First-principles data

pristine Ru(0001), surface Ru atom (bonded to H and 9 Ru; level with the adsorbate-free surface's top heavy atom; one of 3 alike) beside reacted HCl (split into Cl (on Ru) and H (on Ru)), adsorbed at a surface density of 0.99 × 10¹⁴ per cm² | PBEsol ΔSCF on r²SCAN+rVV10 geometries (remark: other products may be lower) | binding energy of the Ru 3d5/2 photoemission line (zero at the Fermi level, calibrated using one measured line) 279.70 eV | Ru 3d5/2 chemical shift referenced to the substrate's own Ru 3d5/2 line -0.30 eV